DFT results

When Tl2MoO4 (P212121) is calculated with HSE06 hybrid DFT, the calculated E$_{g}$^dir is 4.09 eV and the calculated band gap including spin-orbit coupling is 3.89 eV.
We ran r²SCAN+rVV10 on CsMn$_{4}$As$_{3}$ (#123) and found that its formation energy from the elements is -0.58 eV per atom.
When CsHS (#87) is calculated with r²SCAN+rVV10, the mass density is 3.65 g cm⁻³, the formation energy with respect to competing phases is -198 meV per atom and the E$_{coh}$ per atom is 3.04 eV per atom.
We ran the Bethe-Salpeter equation (on r²SCAN's bands) on TlSnVO$_{4}$ (#160) and found that its BSE binding energy of the lowest singlet exciton is 0.743 eV, its first bright exciton energy above S$_{1}$ is 0.000 meV, its total oscillator strength f$_{tot}$ of the first bright exciton is 3.06 per nm³, its f$_{osc}$ (first bright exciton, optimal polarization) is 4.6 per nm³ and its exciton singlet–triplet splitting is 232.1 meV.